{"formula": "anatase-type zirconium dioxide", "experiment": "ZrO2 (phase not stated): electronic permittivity = 4.8 (from refractive index squared)", "xc": "DFT-PBE", "softest optical mode frequency at q = 0 (negative if unstable) [cm-1]": 132.8, "ε∞ (isotropic average)": 4.437}
{"formula": "monoclinic ZrS3 (zirconium trisulfide)", "sg": "P2_1/m", "case": "+2% (001) biaxial strain", "xc": "GFN1-xTB (tight binding)", "remark": "doubtful: it relaxed to a cell whose proportions differ from the given one's by over 8%", "softest optical mode frequency at q = 0 (negative if unstable) [cm-1]": 77.97}
{"formula": "Li2AgAl", "sg": "Fm-3m", "xc": "DFT (LDA)", "softest optical mode frequency at q = 0 (negative if unstable) [cm-1]": 145.1}
{"formula": "trigonal NbCr2Ta3C6", "sg": "P3", "xc": "SevenNet-0 (machine-learned potential)", "softest optical mode frequency at q = 0 (negative if unstable) [cm-1]": 78.06}